Simulation summary

compound  case  functional  remark  result
O-site F in amorphous Ga-Zn mixed oxide ([Ga]:[Zn] = 1:5)  charge -1, as a fluoride ion, with two electrons trapped near it, with F bonded to Zn at 2.03 Å, Zn at 2.11 Å, Zn at 2.16 Å  r²SCAN  a learned potential made the glass  maximum harmonic wavenumber ν̃_max of the defect atoms, host held fixed 331 cm⁻¹; q_Bader of that F -0.81 e
nitrogen substituting for oxygen in amorphous indium gallium zinc oxide (In:Ga:Zn = 3:1:1)  charge q = -1, nitride species, bond distances in Å: N-Zn 2.06, N-In 2.10, N-In 2.11, N-In 2.15  r²SCAN  a learned potential made the glass  maximum harmonic wavenumber ν̃_max of the defect atoms, host held fixed 654 cm⁻¹; q_Bader of that N -1.51 e